rutile SnO2 [No. 136], Ni-on-Sn substitution, charge -1, spin 3/2, about D2h symmetry, nucleus: Sn with 6 O at 2.04 to 2.09 Å, 3.15 Å from the atom with the most spin, mean of 2 alike | hybrid DFT (HSE06) (remark: the ground state is unsure; the isotropic part lacks core polarization) | isotropic ¹¹⁹Sn hyperfine coupling a: 54.6 MHz | axial ¹¹⁹Sn hyperfine coupling b (A∥ = a + 2b): -0.88 MHz